DFT results

Ti6Al2InN3 (space group #12) by SevenNet-0 (machine-learned potential) → transverse sound velocity v_t of the polycrystalline aggregate 3.244 km s⁻¹, Debye temperature from elastic constants 452.8 K
In2GaAl3N6 (space group #157) by GGA-PBEsol → transverse sound velocity v_t of the polycrystalline aggregate 4.061 km s⁻¹, Debye temperature from elastic constants 585.8 K
LuWN3 (space group #11) by r²SCAN → transverse sound velocity v_t of the polycrystalline aggregate 2.272 km s⁻¹, Debye temperature from elastic constants 307.5 K
Cu2PbGeCl6 (space group #148) by GGA-PBEsol → transverse sound velocity v_t of the polycrystalline aggregate 1.423 km s⁻¹, Debye temperature from elastic constants 164.1 K